[DFT-r2SCAN] W₂RuSe₄(001) surface (P-1), film thickness 13.4 Å: specific surface energy = 0.26 J m-2